DFT results

Within PBE0-D3(BJ)/SMD//B3LYP-D4, the aqueous Si(OH)₃-OSiF₃ + F⁻ reaction (Si–O cleavage, SiO₂ cluster model) (extra explicit waters: 3, etchant: 1 M, mechanism: associative) (remark: this method missed its lab check) is found to have an overall free-energy barrier ΔG‡ (25 °C, largest climb from the reactants or any earlier minimum) of 29.8 kJ/mol and a log10 of the Eyring rate constant per bond (s⁻¹) at 25 °C and 1 M etchant of 7.6.
Within hybrid DFT (HSE06), an O vacancy near the interface of amorphous ZrO2 on amorphous Al2O3 (1.7 Å into the amorphous ZrO2 from interface 2, at a site bonded to 1 Al + 2 Zr) (remark: one site in one model; a nearby site is lower; a lower state of another sort isn't counted; includes a wider rearrangement of the stack; the carrier is trapped on other atoms nearby; not converged with the cell's size; a lower structure may be missing; this method missed its lab check) is found to have a disproportionation energy U_eff for 2 D^q → D^(q+1) + D^(q−1), q = +1 of 0.79 eV.
Within hybrid DFT (HSE06), Sn on Si's site next to interstitial H in alpha-quartz SiO2 (space group P3221) (charge 0, spin 1/2, about C1 symmetry, nucleus: Si with 4 O at 1.59 to 1.62 Å, 3.3 Å from the atom with the most spin) is found to have a net spin within the atom's Voronoi cell of 0.005 electrons, a s contribution to the site's PAW-sphere spin magnetisation of 0.001 electrons, a site-projected net spin of p character (PAW sphere) of 0.002 electrons and a d-projected spin magnetization within the atom's PAW sphere of 0.002 electrons.
interstitial H near the interface of SiO2 on Si(001) under 1.5% biaxial tension (5.5 Å inside a-SiO₂ from interface 1, coordinated by 1 O (q = +1) or 1 Si (q = -1)) was studied in HISS (remark: one site in one model; the same calculation in HSE06 missed its lab check), where its disproportionation energy U_eff for 2 D^q → D^(q+1) + D^(q−1), q = 0 equals -1.37 eV.